Calculated properties

Q: What does r2SCAN give for IrEuGeH (P4/nmm)?
A: The ΔH_f is -0.77 eV per atom.

Task: estimate the r²SCAN+rVV10 result for C14H26N4O10 (P-1).
Answer: minimum H–O interatomic distance 0.98 angstrom, minimum H–N interatomic distance 1.03 angstrom, minimum C–H interatomic distance 1.08 angstrom, minimum C–O interatomic distance 1.26 angstrom and C–C nearest-neighbor distance 1.39 angstrom